Calculated properties

optPBE-vdW predicts that Sr2Al7GaS14 (P1) (remark: doubtful: it includes the strain energy of another functional's geometry) has an energy of mixing from SrGa4S7 and SrAl4S7 in the C2/c structure of -0.073 meV/atom. PET-OMAD-S (machine-learned potential) gives CuGeSbTe (R3m) a volume of 27 Å³ per atom.